First-principles data

PmBr2F in #160 was studied in r2SCAN+rVV10, where its formation energy per atom equals -2.98 eV per atom.